DFT results

Crystal & Symmetry & Case & Functional & Remark & Result \\
\hline
orthorhombic Au5Pd2Mg & Pbam & neutral magnesium-on-palladium antisite, 32-atom cell & GGA-PBEsol & - & density of states within about 0.4 eV of the Fermi level 0.283 states/eV per atom \\
MgLa2Y & C2/m & neutral La vacancy (13-fold site), 32-atom cell, from the pure elements & optPBE-vdW & doubtful: it includes the strain energy of another functional's geometry & formation energy 1.74 eV \\
chalcopyrite silver indium disulfide & - & gallium substituting for indium, 1 in 10 & SCAN+rVV10 & doubtful: it includes the strain energy of another functional's geometry & substitution energy -0.20 eV \\
1T-titanium(IV) selenide & - & lutetium substituting for titanium, 25% Lu & vdW-DF & - & density of states within about 0.4 eV of the Fermi level 0.290 states/eV per atom \\